Task: estimate the HSE06 result for Rb2TeF6 (#225).
Answer: calculated band gap 5.31 eV